When Ba3SrZn8Al2Sn6 (space group Fmm2) is calculated with DFT-LDA (remark: doubtful: it includes the strain energy of another functional's geometry), the ΔE_mix vs. P4̄m2 Ba₂Zn₄AlSn₃ and P4̄m2 Sr₂Zn₄AlSn₃ is 2.322 meV per atom.